TaNb₂Ge₂ (P4/mbm, tetragonal), aluminum-on-germanium substitution, 1 in 12
functional: r2SCAN meta-GGA
a-axis lattice constant: 6.846 Å
c: 3.549 Å
avg. dopant–NN distance (9 neighbors): 2.680 Å
relative variation of the volume per atom: 0.079 %

AgTeF₆ (Fm3̄m, cubic)
functional: r2SCAN meta-GGA
a-axis lattice constant: 8.599 Å
ρ_calc: 3.650 g/cm^3
nearest-neighbor distance averaged over all atoms: 2.028 Å
shortest nearest-neighbor distance: 1.988 Å

Pd2CuAl (I4/mmm)
functional: DFT (PBEsol)
a-axis lattice constant: 3.997 Å
c: 6.711 Å

Y₂CuZnAs₂O₂ (P4̄m2, tetragonal)
functional: r2SCAN meta-GGA
a-axis lattice constant: 3.864 Å
c: 8.998 Å

HfNi₂Si₂ (I4/mmm, tetragonal), potassium-on-hafnium substitution, 1 in 5
functional: r2SCAN meta-GGA
a-axis lattice constant: 3.801 Å
c: 9.543 Å
avg. dopant–NN distance (16 neighbors): 3.018 Å
relative variation of the volume per atom: 3.342 %

ilmenite NiTiO₃ (R3̄, rhombohedral), bismuth-on-titanium substitution, 1 in 8
functional: r2SCAN meta-GGA
remark: not the ground state
a-axis lattice constant: 5.093 Å
c: 13.74 Å
avg. dopant–NN distance (6 neighbors): 2.233 Å
relative variation of the volume per atom: 2.875 %

Na2ThF6 (P-31m)
functional: HSE06 hybrid DFT
a-axis lattice constant: 5.633 Å
c: 5.216 Å
ρ_calc: 4.541 g/cm^3
nearest-neighbor distance averaged over all atoms: 2.254 Å
shortest nearest-neighbor distance: 2.239 Å

TaN (I4₁md, tetragonal), phosphorus-on-nitrogen substitution, 1 in 18
functional: r2SCAN meta-GGA
a-axis lattice constant: 2.926 Å
c: 10.33 Å
avg. dopant–NN distance (6 neighbors): 2.347 Å
relative variation of the volume per atom: 2.641 %

MgCu₂SnSe₄ (P4̄2m, tetragonal), iodine-on-selenium substitution, 1 in 16
functional: r2SCAN meta-GGA
a-axis lattice constant: 5.845 Å
c: 5.769 Å
avg. dopant–NN distance (4 neighbors): 2.848 Å
relative variation of the volume per atom: 2.693 %

6R-TaS₂ (R3m, rhombohedral), magnesium-on-tantalum substitution (site 1 of 2), 1 in 8
functional: r2SCAN+rVV10
a-axis lattice constant: 3.388 Å
c: 35.88 Å
avg. dopant–NN distance (6 neighbors): 2.488 Å
relative variation of the volume per atom: 2.402 %

AuTlBr4 (C2/m)
functional: r2SCAN+rVV10
a-axis lattice constant: 7.726 Å
unit-cell edge length b: 12.86 Å
c: 4.157 Å
lattice parameter β (conventional cell): 109.7 °

CaYSe2F (P4/nmm)
functional: r2SCAN meta-GGA
a-axis lattice constant: 4.003 Å
c: 14.22 Å
ρ_calc: 4.460 g/cm^3
nearest-neighbor distance averaged over all atoms: 2.565 Å
shortest nearest-neighbor distance: 2.365 Å

Bi2TeO5 (Aem2), P substituting for Bi (3-fold site), 1 in 8
functional: r2SCAN+D3(BJ)
a-axis lattice constant: 11.63 Å
unit-cell edge length b: 16.12 Å
c: 5.502 Å
avg. dopant–NN distance (3 neighbors): 1.641 Å
relative variation of the volume per atom: -1.643 %

ordered In₀.₅Ga₀.₅S (I4/mcm, tetragonal)
functional: r2SCAN meta-GGA
a-axis lattice constant: 7.882 Å
c: 5.900 Å
ρ_calc: 4.505 g/cm^3
nearest-neighbor distance averaged over all atoms: 2.450 Å
average distance between In and its 6 nearest neighbours: 2.967 Å

K₂Sc₂As₂O (I4/mmm, tetragonal)
functional: r2SCAN meta-GGA
a-axis lattice constant: 4.360 Å
c: 16.94 Å

YVSe4 (I41/a)
functional: r2SCAN meta-GGA
a-axis lattice constant: 6.421 Å
c: 14.65 Å
ρ_calc: 5.010 g/cm^3
nearest-neighbor distance averaged over all atoms: 2.402 Å
average distance between V and its 4 nearest neighbours: 2.292 Å

ordered In₀.₅Al₀.₅Se (I4/mcm, tetragonal)
functional: r2SCAN meta-GGA
a-axis lattice constant: 8.254 Å
c: 6.039 Å
ρ_calc: 4.839 g/cm^3
nearest-neighbor distance averaged over all atoms: 2.548 Å
shortest nearest-neighbor distance: 2.391 Å

ZnInAlTe₄ (I4̄, tetragonal)
functional: r2SCAN meta-GGA
a-axis lattice constant: 6.198 Å
c: 11.99 Å

Au₈Cu₄Bi (C2/m, monoclinic)
functional: r2SCAN meta-GGA
a-axis lattice constant: 10.51 Å
unit-cell edge length b: 9.101 Å
c: 5.267 Å

LaScIn (P4/nmm, tetragonal)
functional: r2SCAN meta-GGA
a-axis lattice constant: 4.835 Å
c: 7.736 Å
ρ_calc: 5.485 g/cm^3
nearest-neighbor distance averaged over all atoms: 3.098 Å
shortest nearest-neighbor distance: 2.987 Å

PtSeTe (P2₁/m, monoclinic)
functional: DFT (PBEsol)
a-axis lattice constant: 5.014 Å
unit-cell edge length b: 3.915 Å
c: 6.755 Å

Sr₆PtBi₂ (P6̄2m, hexagonal)
functional: r2SCAN meta-GGA
a-axis lattice constant: 8.887 Å
c: 4.810 Å

CoCu₂Al₄ (C2/m, monoclinic)
functional: r2SCAN meta-GGA
a-axis lattice constant: 8.355 Å
unit-cell edge length b: 2.776 Å
c: 7.985 Å

rocksalt MgSe
functional: r2SCAN meta-GGA
a-axis lattice constant: 5.464 Å
measured: a = 5.451 Å (NaCl type)

HgPb4Se4Te (I4mm)
functional: r2SCAN meta-GGA
a-axis lattice constant: 4.423 Å
c: 30.44 Å
ρ_calc: 8.214 g/cm^3
nearest-neighbor distance averaged over all atoms: 2.896 Å
average distance between Hg and its 6 nearest neighbours: 3.030 Å

Ti4SnBiN2 (P-6m2), Fe substituting for Bi, 1 in 4
functional: r2SCAN meta-GGA
a-axis lattice constant: 3.169 Å
c: 13.44 Å
avg. dopant–NN distance (12 neighbors): 3.048 Å
relative variation of the volume per atom: -2.542 %

Na5GaGe2 (P21/m)
functional: r2SCAN meta-GGA
a-axis lattice constant: 5.585 Å
unit-cell edge length b: 9.228 Å
c: 8.240 Å
ρ_calc: 2.605 g/cm^3
nearest-neighbor distance averaged over all atoms: 2.785 Å
lattice parameter β (conventional cell): 98.00 °

ordered ZnSe₀.₅Te₀.₅ (I4̄2d, tetragonal), bismuth-on-tellurium substitution, 1 in 8
functional: r2SCAN meta-GGA
a-axis lattice constant: 5.868 Å
c: 11.91 Å
avg. dopant–NN distance (4 neighbors): 2.674 Å
relative variation of the volume per atom: 0.457 %

Cd₂Zn₄S₃Se₃ (Pmm2, orthorhombic), bismuth-on-selenium substitution (site 2 of 3), 1 in 6
functional: r2SCAN meta-GGA
a-axis lattice constant: 3.994 Å
unit-cell edge length b: 4.012 Å
c: 17.67 Å
avg. dopant–NN distance (4 neighbors): 2.647 Å
relative variation of the volume per atom: 2.642 %

MgCdZnSe3 (Cm), In substituting for Zn, 1 in 6
functional: r2SCAN meta-GGA
a-axis lattice constant: 13.91 Å
unit-cell edge length b: 4.235 Å
c: 5.947 Å
avg. dopant–NN distance (4 neighbors): 2.723 Å
relative variation of the volume per atom: 2.282 %

Ni5Si2 (P2/m), Pt substituting for Ni (11-fold site), 1 in 20
functional: r2SCAN meta-GGA
a-axis lattice constant: 5.703 Å
unit-cell edge length b: 4.880 Å
c: 6.270 Å
avg. dopant–NN distance (11 neighbors): 2.594 Å
relative variation of the volume per atom: 1.822 %

TiTaW (P3m1, trigonal)
functional: r2SCAN meta-GGA
a-axis lattice constant: 4.531 Å
c: 2.832 Å
ρ_calc: 13.61 g/cm^3
nearest-neighbor distance averaged over all atoms: 2.751 Å
shortest nearest-neighbor distance: 2.745 Å